crystal & theory & result \\
\hline
As_Si at the a-Ti0.50Si0.50/Si contact (plane 4, site 1, 4 Si neighbours, sample 1) & a tunnelling model on r2SCAN (VASP, relaxed) & log10(ρc [Ω·cm²]) -9.54 \\
oxygen adsorbed on Ta(110) & BEEF-vdW (Quantum ESPRESSO, free layers: 2, layers: 4, spin orbit: False) & adsorption energy of oxygen at a coverage of 1/4 ML -4.86 eV; work function at 1/4 ML relative to the clean surface -0.23 eV \\
Sb-for-Si substitution in layer 1 of a-Ti0.50(Si,Ge)0.50/Si0.5Ge0.5 interface sample 11 (site 2, NN: 2 Ge + 2 Si) & r²SCAN & dopant-induced volume change ΔV 10.2 Å^3; residual energy after dopant removal 0.00051 eV; unsigned residual change in volume following dopant removal 0.027 Å^3 \\
oxygen on Pt(111), after 300 L of O2 at 600 K & PET-MAD (a learned potential) & chemisorption energy of the last oxygen atoms added -1.37 eV; adsorption energy averaged over all adsorbed O atoms -1.75 eV \\
B_Si defect at film site 9 of Si/a-Ti0.50Si0.50 interface sample 8 (coordination environment: 6 Ti, 2 Si) & a tunnelling model on r2SCAN (VASP, relaxed) & log10(ρc [Ω·cm²]) -9.00 \\
Ga for Si in the film (site 11, with 6 Ti and 3 Si as neighbours) at a contact of amorphous Ti0.50Si0.50 on Si, sample 15 & PET-MAD (a learned potential, unrelaxed) & dopant segregation energy referenced to the bulk 0.0554 eV \\
oxygen on W(110), after 2 L of O2 at 450 K & kinetic Monte Carlo on BEEF-vdW (Quantum ESPRESSO) & oxygen coverage 0.32 ML \\
reaction in which SiF2 inserts into the bond between H3Si and iodine & CCSD(T) at the basis limit & binding energy (BE) of the intermediate complex 11.84 kJ/mol; E(TS) − E(separated reactants) for insertion 59.06 kJ/mol; reaction energy ΔE -133.46 kJ/mol \\
Sn for Ge in plane 5 (site 8, with 1 Ge and 3 Si as neighbours) at a contact of amorphous Ti0.50(Si,Ge)0.50 on Si0.5Ge0.5, wide sample 2 & HSE06 + SOC & dopant segregation energy referenced to the bulk -0.0231 eV; electron injection barrier shift -0.000363 eV \\
arsenic incorporated interstitially in an amorphous Ti0.50(Si,Ge)0.50 film contacting Si0.5Ge0.5 (site 2 of sample 5, with 2 titanium, 2 germanium and 3 silicon neighbors) & r2SCAN (VASP, relaxed) & dopant segregation energy referenced to the bulk -1.34 eV; electron injection barrier shift 0.0849 eV; dopant-induced volume change ΔV 13.0 Å^3 \\
a Σ13(134) grain boundary in Rh with F in hole 2 & PET-MAD (a learned potential) & per-defect segregation energy -2.01 eV; γGB 0.547 J m-2; GB expansion eGB 0.530 Å \\
S_Si at the a-Pt0.50Si0.50/Si contact (plane 1, site 1, 4 Si neighbours, sample 1) & r²SCAN & dopant-induced volume change ΔV 1.77 Å^3; residual energy after dopant removal 0.0019 eV; unsigned residual change in volume following dopant removal 0.074 Å^3 \\
Σ27(115) grain boundary in Cu with substitutional S at the loose site (3-fold supercell) & PET-MAD (a learned potential) & per-defect segregation energy -0.343 eV; γGB 0.668 J m-2; GB expansion eGB 0.529 Å \\
oxygen on -3%-strained Pd_ML/Au(111) & PET-MAD (a learned potential) & adsorption energy of oxygen at a coverage of 1/4 ML -2.31 eV; differential adsorption energy of oxygen on going from 1/4 to 1/2 monolayer -1.65 eV; differential O adsorption energy from 1/2 to 1 ML -0.394 eV; perpendicular O vibrational frequency at 1/4 ML 447 cm⁻¹ \\
Σ17(530) boundary in Cu with C inserted in cavity 2 and S substituted for the small-volume Cu atom & PET-MAD (a learned potential) & per-defect segregation energy -0.724 eV; γGB 0.284 J m-2; GB expansion eGB 0.774 Å \\
Mo Σ9(221) grain boundary & PET-MAD (a learned potential) & γGB 2.01 J m-2; GB expansion eGB 0.199 Å \\